At the DFT (r2SCAN) level, tetragonal Rh₆TaV (#123) shows an electrical resistivity at 300 K of 10 uOhm cm.

According to DFT (r2SCAN), orthorhombic NiIrRu₂ (#25) has an electrical resistivity at 300 K of 17 uOhm cm.

According to DFT (r2SCAN), Hf2CuIn (P4/mmm) has an electrical resistivity at 300 K of 61 uOhm cm.

At the DFT-PBEsol level, hexagonal Hf₄AsN₂S (#187) (with the lattice vectors of Hf₄AuN₂S) shows an electrical resistivity at 300 K of 35 uOhm cm.